Computed values

Crystal, System, Method, Remark, Thermochemical threshold at 0 K [eV]
"dissociative electron ionisation of an isolated NiCl2(PH3) molecule into NiCl2⁺, neutral PH3 and 2 outgoing electrons", -, r2SCAN-D4//ωB97X-D3(BJ), not checked against measurements; a ground state's spin is unsure, 12.23
gas-phase dissociative electron attachment e⁻ + YCl3(NHMe2) → YCl2(NHMe2) + Cl⁻, -, r2SCAN-D4//ωB97X-D3(BJ), not checked against measurements, 2.12
gas-phase dissociative electron attachment e⁻ + AuMe3 → AuMe2⁻ + CH3, -, PBE0-D3(BJ)//ωB97X-D3(BJ), not checked against measurements, -0.87
gas-phase dissociative electron attachment e⁻ + BBr3(OMe2) → BBr2(OMe2) + Br⁻, -, r2SCAN-D4//ωB97X-D3(BJ), not checked against measurements, 0.57
the gas-phase dissociative electron attachment e⁻ + SiH(OMe)3 → SiH(OMe)2 + OCH3⁻, -, ωB97M-V//ωB97X-D3(BJ), not checked against measurements, 3.75
the gas-phase dissociative ionization e⁻ + SiMe(SH) → SiMe + SH⁺ + 2 e⁻, -, ωB97M-V//ωB97X-D3(BJ), not checked against measurements, 14.24
the gas-phase dissociative ionization e⁻ + CoOCl2 → CoOCl⁺ + Cl + 2 e⁻, -, r2SCAN-D4//ωB97X-D3(BJ), not checked against measurements; a ground state's spin is unsure, 12.98
gas-phase ion-pair formation e⁻ + InMe2(NMe2) → InMe2⁺ + NMe2⁻ + e⁻, -, B2GP-PLYP-D3(BJ)//ωB97X-D3(BJ), not checked against measurements, 8.05
the gas-phase dissociative electron attachment e⁻ + NbI2 → NbI⁻ + I, -, CCSD(T)//ωB97X-D3(BJ), not checked against measurements; a ground state's spin is unsure, 2.29
gas-phase dissociative ionization e⁻ + InH2Ph → InHPh⁺ + H + 2 e⁻, -, r2SCAN-D4//ωB97X-D3(BJ), not checked against measurements, 9.11
gas-phase dissociative electron attachment e⁻ + AlH2(nBu) → AlH2 + nBu⁻, -, ωB97M-V//ωB97X-D3(BJ), not checked against measurements, 3.45
gas-phase ion-pair dissociation e⁻ + FeI(CO)3 → Fe(CO)3⁺ + I⁻ + e⁻, -, B2GP-PLYP-D3(BJ)//ωB97X-D3(BJ), not checked against measurements; a ground state's spin is unsure, 7.01
electron-impact polar dissociation of CaCl gas to Cl⁻ + Ca⁺, -, PBE0-D3(BJ)//ωB97X-D3(BJ), not checked against measurements, 6.79
gas-phase ion-pair formation e⁻ + SnMe3(tBu) → SnMe2(tBu)⁺ + CH3⁻ + e⁻, -, B2GP-PLYP-D3(BJ)//ωB97X-D3(BJ), not checked against measurements, 9.10
the gas-phase dissociative ionization e⁻ + Sn(OH)(acac) → Sn(acac) + OH⁺ + 2 e⁻, acac: acetylacetonato, ωB97M-V//ωB97X-D3(BJ), not checked against measurements, 17.06
the gas-phase dissociative ionization e⁻ + CrO2Me2 → Cr(O)Me2 + O⁺ + 2 e⁻, -, r2SCAN-D4//ωB97X-D3(BJ), not checked against measurements; the double hybrid and the other functionals disagree, 19.37
gas-phase ion-pair dissociation e⁻ + PtF2 → PtF⁺ + F⁻ + e⁻, -, r2SCAN-D4//ωB97X-D3(BJ), not checked against measurements; a ground state's spin is unsure, 11.60
gas-phase dissociative ionization e⁻ + AuMe3 → AuMe2 + CH3⁺ + 2 e⁻, -, CCSD(T)//ωB97X-D3(BJ), not checked against measurements, 11.59
gas-phase ion-pair dissociation e⁻ + LaBr3 → LaBr2⁺ + Br⁻ + e⁻, -, r2SCAN-D4//ωB97X-D3(BJ), not checked against measurements, 7.28
Ir(N2)⁻ + CO channel of dissociative attachment to Ir(CO)(N2) in the gas phase, -, B2GP-PLYP-D3(BJ)//ωB97X-D3(BJ), not checked against measurements; a ground state's spin is unsure, 1.55
loss of Br⁻ from SnBrI on gas-phase electron attachment to leave neutral SnI, -, ωB97M-V//ωB97X-D3(BJ), not checked against measurements, -0.05
the gas-phase dissociative electron attachment e⁻ + ZnMe(NCO) → Zn(NCO) + CH3⁻, -, ωB97M-V//ωB97X-D3(BJ), not checked against measurements, 3.31
gas-phase reaction e + InH(OH)2 → OH⁺ + InH(OH) + 2e, -, ωB97M-V//ωB97X-D3(BJ), not checked against measurements, 16.73
gas-phase ion-pair formation e⁻ + NiH(dmap) → Ni(dmap)⁺ + H⁻ + e⁻, dmap: 1-dimethylamino-2-propoxo, r2SCAN-D4//ωB97X-D3(BJ), not checked against measurements, 8.49